At the r2SCAN meta-GGA level, K on Mo's site in amorphous MoN (mean over sites) (remark: not checked against measurements; a learned potential made the glass; only 1 site gave a value; sites were chosen for an easy hop of the host's atom) shows a binding energy to a neighbouring Mo vacancy (positive if they attract) of 1.85 eV.
At the r2SCAN meta-GGA level, Pt_Mo in a-MoN (averaged over sites) (remark: not checked against measurements; a learned potential made the glass; only 1 site gave a value; sites were chosen for an easy hop of the host's atom) shows a binding energy to a neighbouring Mo vacancy (positive if they attract) of 0.95 eV and an activation energy of the vacancy hop relative to Mo's own (barrier difference less binding) of -1.75 eV.